First-principles data

Nb5P6 [P63/mcm] by DFT (LDA) -> E_form -0.8 eV per atom
InGaAl4Sb6 [P3m1] by PET-OMat-S (machine-learned potential) -> Hill-averaged shear modulus G_H 25.47 GPa, Young's modulus E in the Hill approximation 64.28 GPa, elastic tensor component C11 82.72 GPa, elastic tensor component C12 28.30 GPa, elastic tensor component C13 22.95 GPa, elastic tensor component C33 91.42 GPa
Hg3Te2S [P-3m1] by DFT (LDA) (remark: doubtful: it includes the strain energy of another functional's geometry) -> E_form -0.1 eV per atom
ZrNbN2 [P4/mmm] by DFT (PBEsol) -> cell length a 3.156 Å, unit cell dimension c 4.470 Å, density 7.915 g/cm^3, average nearest-neighbor distance ⟨d_NN⟩ 2.231 Å, shortest Zr nearest-neighbour distance 2.231 Å, d_max from Zr to its first coordination shell 2.235 Å
sodium metagermanate (Na2GeO3) [Cmc21], +1.5% biaxial strain in the (001) plane by WC -> directional harmonic mean hole mass ⟨1/m_h*⟩⁻¹ 3.211 m_0
rutile TiO2 [P42/mnm], -1% biaxial strain in the (001) plane by DFT (r2SCAN) -> strain perpendicular to the (001) plane 0.670 %
MnSb2F12, sheet, +1.5% uniaxial strain in its plane, at right angles to a shortest lattice vector, other dimensions held by DFT (r2SCAN) -> calculated electronic band gap 2.9 eV
Na4Mn4PAs3 [P4mm] by SevenNet-l3i5 (machine-learned potential) (remark: doubtful: it relaxed to a cell whose proportions differ from the given one's by over 8%; without LO-TO splitting) -> highest optical phonon frequency at Γ 330 1/cm
lanthanum yttriate (LaYO3) [P3m1] by DFT (LDA) -> average volume per atom 14 Å3/atom
InGa4PSb4 [R3m], +3% biaxial strain in the (10-10) plane, other dimensions held by DFT (PBEsol) -> calculated electronic band gap 0.0 eV
perovskite cadmium metastannate by PET-OMat-S+D3(BJ) (machine-learned potential) -> average volume per atom 12 Å3/atom
CoPd3GeSi3 [Pm], at 8 GPa by DFT (r2SCAN) -> density of states N(E) averaged over approximately E_F ± 0.2 eV 0.258 states/eV per atom
Hf2NbVN4 [C2/m], -0.8% uniaxial strain along [010] by DFT (PBEsol) -> d_max from N to its first coordination shell 2.246 Å, average transverse strain 0.230 %
Cs2CrVF10 [Pmc21] by PBE+U -> E_form -3.0 eV per atom
ordered PbS0.25Se0.75 [P4/mmm] by DFT (PBEsol) -> average volume per atom 28 Å3/atom
Zr5CN4 [R-3m] by PW91 -> density of states N(E) averaged over approximately E_F ± 0.2 eV 0.328 states/eV per atom